r2SCAN predicts that ScRhZrRuTe2 (P21/m) has a total magnetic moment per atom of 0.00 μ_B/atom.
r2SCAN gives Zn₇CoSe₈ (F4̄3m) an E_f of -0.78 eV/atom.